Computed values

orthorhombic Sn2TlSbO8 (Cmmm) was studied in r²SCAN, where its r2SCAN gap without the coupling equals 0.88 eV. Rb2NbO2F3 (Pnma) was studied in r²SCAN, where its r2SCAN gap without the coupling equals 3.63 eV. Within r²SCAN, triclinic ReTe2 (rhenium telluride) (P-1) is found to have a r2SCAN gap without the coupling of 0.56 eV. Within r²SCAN, tetragonal Sb2O2Se (I4/mmm) is found to have a r2SCAN gap without the coupling of 0.29 eV. Within r²SCAN, monoclinic CsK2In3Cl6 (cesium potassium indium chloride) (C2/m) is found to have a r2SCAN gap without the coupling of 2.81 eV. monoclinic NaGeO5As (C2/c) was studied in r²SCAN, where its r2SCAN gap without the coupling equals 3.14 eV. BaSrZn2F8 (I-4) was studied in r²SCAN, where its r2SCAN gap without the coupling equals 5.74 eV. Within r²SCAN, trigonal TlSrLaBr6 (thallium strontium lanthanum bromide) (P-31c) is found to have a r2SCAN gap without the coupling of 3.75 eV. Within r²SCAN, FrPaF6 (R-3) is found to have a r2SCAN gap without the coupling of 4.82 eV. Within r²SCAN, Mg2ZnWN4 (I-42m) is found to have a r2SCAN gap without the coupling of 2.41 eV. NaBi3O2(AsO4)2 (P1) was studied in r²SCAN, where its r2SCAN gap without the coupling equals 3.23 eV. Within r²SCAN, tetragonal HgK2GeSe4 (I-42m) is found to have a r2SCAN gap without the coupling of 1.79 eV. Within r²SCAN, cubic SnHfCaBaO6 (F-43m) is found to have a r2SCAN gap without the coupling of 4.69 eV. monoclinic C2H8NO5P (P21/c) was studied in r²SCAN, where its r2SCAN gap without the coupling equals 5.68 eV. monoclinic BaMo2O12P2 (P21/c) was studied in r²SCAN, where its r2SCAN gap without the coupling equals 3.28 eV. monoclinic Sr2SnS4 (strontium tin sulfide) (P21/c) was studied in r²SCAN, where its r2SCAN gap without the coupling equals 2.35 eV.